Simulation summary

Task: estimate the MACE-MPA-0 (machine-learned potential) result for Ta3TiSi8 (#21) (-2.4% uniaxial strain along [010]).
Answer: strain-induced change in total energy 10.16 meV per atom and longitudinal stress in uniaxial tension (+) or compression (−) -9.503 GPa

Q: What does SevenNet-l3i5 (machine-learned potential) give for Ba3TaPb2O9 (P4/mmm) (remark: without LO-TO splitting)?
A: The highest optical phonon frequency at Γ is 690 cm-1.